Calculated properties

We ran a mean-field microkinetic model on optB88-vdW//rev-vdW-DF2 (worse than guessing on published processes) on thermal ALD of Ti5Si3 on Si/Ti-terminated Ti5Si3(0001) from TiI4, then SiH2I2 (doses: 10 Pa for 2 s then 100 Pa for 10 s, with 5 s purges) (remark: this model missed its lab check; no growth of Ti5Si3; that may be false, as this functional puts deposition too far uphill) and found that its net areal density of Si atoms added per cycle at 100 °C is 0.00 atoms/nm², its net areal density of Ti atoms added per cycle at 100 °C is 0.00 atoms/nm², its net areal density of Si atoms added per cycle at 200 °C is -0.065 atoms/nm² and its net areal density of Ti atoms added per cycle at 200 °C is -0.11 atoms/nm². We ran a mean-field microkinetic model on r2SCAN+rVV10//rev-vdW-DF2 (worse than guessing on published processes) on thermal atomic layer deposition of ZrSi2 on Si-terminated ZrSi2(021) (cell setting c < a < b) using ZrI4 followed by SiH4 and then H2 (doses: 10 Pa for 2 s then 100 Pa for 10 s then 100 Pa for 10 s, with 5 s purges) (remark: this model missed its lab check; some by-products' volatility is assumed; no growth of ZrSi2; that may be false, as this functional puts deposition too far uphill) and found that its net areal density of Si atoms added per cycle at 100 °C is 0.025 atoms/nm², its net areal density of Zr atoms added per cycle at 100 °C is 0.00 atoms/nm², its net areal density of Si atoms added per cycle at 200 °C is 0.00 atoms/nm², its net areal density of Zr atoms added per cycle at 200 °C is 0.00 atoms/nm², its net areal density of Si atoms added per cycle at 300 °C is 0.0078 atoms/nm² and its net areal density of Zr atoms added per cycle at 300 °C is 0.00 atoms/nm². When AB-type thermal ALD of TiSi (A = Ti(C6H6)2, B = Si3H8) on Si-terminated TiSi(210) (lattice constants b < c < a) (doses: 10 Pa for 2 s then 100 Pa for 10 s, with 5 s purges) is calculated with a mean-field microkinetic model on RPBE//rev-vdW-DF2 (worse than guessing on published processes) (remark: this model missed its lab check; the model has no sink for the precursor's carbon, so any that stays limits growth; no growth of TiSi; that may be false, as this functional puts deposition too far uphill), the net areal density of Si atoms added per cycle at 400 °C is 0.00 atoms/nm² and the net areal density of Ti atoms added per cycle at 400 °C is 0.00 atoms/nm². We ran a mean-field microkinetic model on RPBE//rev-vdW-DF2 (worse than guessing on published processes) on thermal ALD of TiSi2 on Si-terminated C49-TiSi2(021) (axes a < c < b) from TiCpCl3, then SiHCl3, then H2 (doses: 10 Pa for 2 s then 100 Pa for 10 s then 100 Pa for 10 s, with 5 s purges) (remark: this model missed its lab check; the model has no sink for the precursor's carbon, so any that stays limits growth; some by-products' volatility is assumed; saturation is unsure, as dense layers rebuild the surface; no growth of TiSi2; that may be false, as this functional puts deposition too far uphill) and found that its net areal density of Si atoms added per cycle at 400 °C is 0.00 atoms/nm² and its net areal density of Ti atoms added per cycle at 400 °C is 0.00 atoms/nm².